Formula	Symmetry	System	Method	Remark	Result
VPt8	-	(110) film, about 12 Å thick, with Pd for the outermost Pt	HSE06	-	calculated Eg 0.00 eV
MgTiAuAg	F-43m	Cu substituting for Ag, 1 in 8	GGA-PBEsol	-	energy of substitution 0.03 eV
TaZn3	P63/mmc	(10-10) surface, 11.9 Å film	r²SCAN	-	mean nearest-neighbour distance 2.659 Å; z_max − z_min of the slab's atomic positions 11.05 Å; minimum distance between any two atoms 2.616 Å
V4SnC2Se	P-6m2	-	HSE06	-	DOS within ~0.2 eV of EF 0.447 states/eV per atom
Ti2MoPd	Fm-3m	neutral N interstitial, 32-atom cell	r²SCAN	-	DOS within ~0.4 eV of EF 0.583 states/eV per atom
Ge6Si5C	Pm	neutral Si-on-Ge antisite (site 5 of 6), 72-atom cell, from the pure elements	r2SCAN+SOC	doubtful: it includes the strain energy of another functional's geometry	E_form -0.08 eV
SrNi2Ge	P63/mmc	neutral Ni antisite on the Ge site, 32-atom cell, from the pure elements	r2SCAN+rVV10	-	E_form 1.76 eV
OsO2Cl2	I4/mmm	isolated sheet, 3 layers	HSE06+D3(BJ)	doubtful: the run may have ended in a false, metastable or unconverged electronic or spin state	work function 7.29 eV